{"compound": "a free-standing (010) film of 6 cation layers cut from monoclinic (P21/c) ZrO2", "system": "with 3 H2O taken up on each face per 27 Å² cell", "method": "r2SCAN+rVV10", "remark": "not checked against measurements", "average Bader charge per cation in cation layer 1 from each surface, both sides averaged [e]": 2.70, "average Bader charge per cation in cation layer 2 from each surface, both sides averaged [e]": 2.67, "average Bader charge per cation in cation layer 3 from each surface, both sides averaged [e]": 2.67}
{"compound": "unsupported 5-cation-layer (111) slab cleaved from ferroelectric o-HfO2 (Pca21)", "system": "polar axis c, with 1 × (Cl⁻ added on the positive face and H⁺ added on the negative face) per 45 Å² cell", "method": "r2SCAN+rVV10", "remark": "not checked against measurements", "mean Bader charge of the cations in cation layer 1 from the face the polarization points toward [e]": 2.63, "mean Bader charge of the cations in cation layer 2 from the face the polarization points toward [e]": 2.66, "mean Bader charge of the cations in cation layer 3 from the face the polarization points toward [e]": 2.66, "mean Bader charge of the cations in cation layer 4 from the face the polarization points toward [e]": 2.67, "mean Bader charge of the cations in cation layer 5 from the face the polarization points toward [e]": 2.64}
{"compound": "free-standing Hf0.5Zr0.5O2 slab (parent phase: antipolar orthorhombic Pbca, orientation: (001), cation layers: 2)", "system": "indexed on a 10.0 × 5.2 × 5.1 Å cell, Hf and Zr in alternate planes, bare", "method": "r2SCAN+rVV10", "remark": "not checked against measurements; the film left that phase as it relaxed, and what it became depends on the search", "average Bader charge per cation in cation layer 1 from the higher-E_vac surface [e]": 2.58, "average Bader charge per cation in cation layer 2 from the higher-E_vac surface [e]": 2.60}